First-principles data

When VMg2N3 (#15) is calculated with PBEsol, the theoretical minimum direct energy gap is 0.847 eV.